First-principles data

## amorphous InGaZnO4 of low density (5.53 g/cm³), O atom (bonded to 3 In and 1 Zn; 3.04 Å from the defect) at an O vacancy holding two H (charge 0; as two H on metals; the missing O was bonded to 2 In and 1 Zn; nearest metals In at 2.0 Å, Zn at 2.1 Å, In at 2.1 Å, Zn at 3.6 Å and Zn at 3.6 Å)
LAK on r2SCAN geometries results
remark: such values missed their lab check; a learned potential made the glass
¹⁷O QCC (C_Q): -1.31 MHz